| Crystal | Space group | System | experiment | Functional | Remark | Result |
|---|---|---|---|---|---|---|
| Ge₂N₄Si | Imma | - | - | PBE | doubtful: it includes the strain energy of another functional's geometry | formation energy per atom -0.28 eV/atom |
| HfO₈Si₂Ti | Cmmm | neutral interstitial F (Fᵢ), cell size N_atoms = 24 | - | PBE0 | - | theoretical energy gap between occupied and unoccupied states 2.498 eV; total spin magnetic moment of the cell 1 Bohr magnetons; highest spin magnetic moment among all atomic sites 0.411 Bohr magnetons |
| InI | - | sheet | - | LDA | - | ionization energy 4.87 eV |
| Mn | Fm-3m | - | Mn (I-43m): density = 7.3 g/cm³ (300 K) | PBE | doubtful | a-axis lattice constant 3.501 Å; density 8.502 g cm⁻³; mean nearest-neighbour (NN) spacing 2.476 Å; shortest interatomic distance 2.476 Å |